Calculated properties

| Crystal | Symmetry | System | Method | Remark | Result | expt. |
|---|---|---|---|---|---|---|
| cubic Ta3Sn | #223 | W-on-Ta substitution, 1 of 24 replaced | BEEF-vdW | doubtful: it includes the strain energy of another functional's geometry | ΔE_sub 0.29 eV | - |
| (100)-oriented tetragonal Ti3GaC surface | #127 | 11.6 Å slab | r2SCAN | - | electron work function 2.60 eV | - |
| delta-SrSiO3 | - | - | LDA | doubtful: it includes the strain energy of another functional's geometry | ΔE_f -3.37 eV per atom | SrSiO3 (C2/c): formation enthalpy = -371.2 kcal/mol (single crystal, 298 K) |
| (001)-oriented FeB-type ZrGe surface | - | 5.4 Å slab | PBEsol | - | surface energy σ 1.55 J m⁻² | - |
| tetragonal La2FeAlO6 | #87 | neutral vacant Fe site, 40-site supercell | r2SCAN | not the ground state; doubtful | calculated largest energy gap near the Fermi level 0.491 eV | - |
| Ru3Pt | P63/mmc | Ag substituting for Ru, 1 in 18 | r2SCAN+SOC | - | average DOS within approximately ±0.4 eV of the Fermi level 1.071 states/eV per atom | - |
| (110)-oriented tetragonal ZrV2Ru3 surface | #123 | 6.3 Å slab | LDA | - | electron work function 4.26 eV | - |
| monoclinic Mg4LaZn8 | #12 | neutral vacant Zn site (site 2 of 4), 26-atom cell, chemical potentials of the pure elements | vdW-DF2 | doubtful: it includes the strain energy of another functional's geometry | formation enthalpy 0.20 eV | - |
| Mn4RhAu3Sb4 | P-43m | - | LAK | - | ΔE_f -0.30 eV per atom | - |
| orthorhombic Fe2AgS3 | #64 | - | r2SCAN+rVV10 | doubtful: it includes the strain energy of another functional's geometry | ΔE_f -0.22 eV per atom | - |
| orthorhombic Y3AlO6 | #36 | Co-on-Al substitution, 1 of 4 replaced | PBEsol | doubtful: the cell isn't fully relaxed | ΔE_sub 5.83 eV | - |
| Y4CS3 | I4/mmm | - | PBEsol | without LO-TO splitting | highest-frequency Γ mode without LO–TO splitting 449 1/cm | - |
| LaPt2Zn2 | I4/mmm | Ni substituting for Zn, 1 in 10 | r2SCAN | - | average DOS within approximately ±0.4 eV of the Fermi level 0.465 states/eV per atom | - |
| tetragonal BaIr2B2 | #139 | Cl-on-B substitution, 1 of 10 replaced | LDA | doubtful: it includes the strain energy of another functional's geometry | ΔE_sub 0.03 eV | - |
| tetragonal CoCu3Al | #107 | - | PBEsol | - | magnetic moment per atom 0.32 μB per atom | - |
| tetragonal Cd2Zn2SeTe3 | #115 | - | HSE06 | - | calculated largest energy gap near the Fermi level 1.633 eV; calculated HOMO-LUMO gap 1.633 eV | - |
| (10-10)-oriented hexagonal CuAuO2 surface | #194 | 12.9 Å slab | HSE06 | - | electron work function 6.40 eV | - |
| MnRh2Ga | Fm-3m | (110) surface, 6.3 Å film | r2SCAN+rVV10 | - | magnetic moment per atom 1.14 μB per atom | - |
| (110)-oriented D03 V3Al surface | - | 4.2 Å slab | MS-PBEl | - | electron work function 4.29 eV | - |
| trigonal Co3Ni5Cu2 | #156 | Pt-on-Ni substitution (site 2 of 5), x_Pt = 20% | HSE06 | doubtful: the cells may be in different spin or electronic states, so their differences needn't come from the stated change | spin polarisation of the electronic states near the Fermi level -37.01 %; net spin magnetic moment per cell 10.2 Bohr magnetons | - |
| monoclinic Co2Ni3Al2 | #12 | - | HSE06 | - | average DOS within approximately ±0.4 eV of the Fermi level 0.307 states/eV per atom; spin polarisation of the electronic states near the Fermi level -18.37 %; maximum local spin moment 2.032 Bohr magnetons | - |
| monoclinic WP2 | #12 | Al-on-W substitution, 1 of 12 replaced | HISS | - | average DOS within approximately ±0.4 eV of the Fermi level 0.180 states/eV per atom | - |
| rhombohedral Ba2BiNbO6 | #146 | neutral interstitial Ba, 30-atom cell, chemical potentials of the pure elements | rev-vdW-DF2 | doubtful: it includes the strain energy of another functional's geometry | formation enthalpy 2.43 eV | - |
| cubic MgYIr4 | #216 | - | WC | - | average DOS within approximately ±0.4 eV of the Fermi level 0.817 states/eV per atom | - |